We ran rev-vdW-DF2 on Ru(C2H4)* → Ru* + C2H4* on the Ru(10-11) surface (remark: DFT didn't follow the whole path) and found that its length of the breaking Ru-C bond in the transition state is 2.23 Å, its imaginary frequency of the transition state (magnitude, rigid slab) is 173 1/cm, its net QTAIM charge on the adsorbate in the transition state is -0.26 e and its change in forward activation energy on including zero-point energy is -0.07 eV.